Q: What does r²SCAN give for yttrium arsenate (space group #63)?
A: The magnetization M is 0.00 Bohr magnetons per atom.

Task: estimate the r²SCAN result for Fe5Co2Al7 (space group #10).
Answer: magnetization M 0.00 Bohr magnetons per atom

Q: What does r2SCAN+U give for NiAl3O6 (space group R3) (remark: the magnetic order is undecided)?
A: The magnetization M is 0.00 Bohr magnetons per atom.

Task: estimate the r²SCAN result for SrTeF6 (space group #129).
Answer: magnetization M 0.00 Bohr magnetons per atom

Task: estimate the r²SCAN result for CaIrO4 (space group #15).
Answer: magnetization M 0.00 Bohr magnetons per atom

Task: estimate the r2SCAN+U result for LuMoO4 (space group C2/c).
Answer: magnetization M 0.00 Bohr magnetons per atom

Q: What does r2SCAN+rVV10 give for MnNb2S4 (space group #164)?
A: The magnetization M is 0.00 Bohr magnetons per atom.

Q: What does r²SCAN give for strontium bromide (space group #61)?
A: The magnetization M is 0.00 Bohr magnetons per atom.